Calculated properties

[r2SCAN] UWCN (Pnma): density = 15.01 g/cm³, energy above competing phases = 22 meV/atom, cohesive energy = 7.29 eV/atom, states at Fermi level = 0.35 per eV per atom
[r2SCAN+rVV10] barium strontium chloride BaSr2Cl6 (No. 164): density = 3.30 g/cm³, energy above competing phases = 19 meV/atom, cohesive energy = 4.50 eV/atom
[r2SCAN] La2Cu2Al intermetallic (No. 127): density = 6.18 g/cm³, energy above competing phases = 45 meV/atom, cohesive energy = 4.11 eV/atom, states at Fermi level = 0.68 per eV per atom
[r2SCAN] KCr3O2N2 (No. 166): density = 5.09 g/cm³, energy above competing phases = 16 meV/atom, cohesive energy = 4.81 eV/atom